Compound; Symmetry; Case; Method; Lowest zone-center optical phonon frequency (negative if imaginary) [cm⁻¹]
ordered Sn0.25Ge0.375Si0.375; P3m1, No. 156; under 2 GPa; DFT-PBEsol; 34.71